Compound	Space group	Functional	Mean atomic volume [Å3/atom]
TiHf2N2	R3m	r²SCAN	13.1